Within ωB97X-D3(BJ), gaseous WO2F⁻ (singlet, anion of: fluorodioxotungsten) is found to have a Hirshfeld charge of the tungsten atom of 0.24 e, a Hirshfeld charge on each O atom of -0.47 e and a Hirshfeld charge of the fluorine atom of -0.29 e.
Within DFT (r2SCAN), a Ga atom (neighbours O at 1.81, 1.85, 1.90 and 1.92 Å; nearest metal In at 2.91 Å; 2.73 Å from the defect) at interstitial H (charge 0; as H on metal; nearest metals Zn at 1.8 Å, Zn at 2.4 Å, Ga at 2.7 Å, Ga at 2.8 Å and In at 3.3 Å) in amorphous In-Ga-Zn-O (In:Ga:Zn = 1:3:6) (remark: a learned potential made the glass; the structure isn't a minimum in HSE06; this method's Ga and In couplings were 30 to 70% too small in two measured radicals; the isotropic part lacks core polarization; this form is never the stable one in HSE06) is found to have a ⁶⁹Ga isotropic hyperfine coupling constant of -22.1 MHz, a principal ⁶⁹Ga hyperfine coupling constant of smallest magnitude of -21.6 MHz, an intermediate-magnitude ⁶⁹Ga A-tensor principal component of -22.0 MHz and a largest-magnitude ⁶⁹Ga A-tensor principal component of -22.6 MHz.